Calculated properties

## hexagonal Gd₃CuSnS₇ in P6₃
r²SCAN shifted to the HSE06 gap results
refractive index at 589 nm (across c): 2.82
refractive index at 589 nm (along c): 2.77